## SrMg2V2O8 in R3m
PBEsol results
remark: doubtful: the cell and its end members may not have kept one structure
energy relative to the composition-weighted average of Sr₃V₂O₈ and Mg₃V₂O₈ in their R3̄m forms: 113.7 meV per atom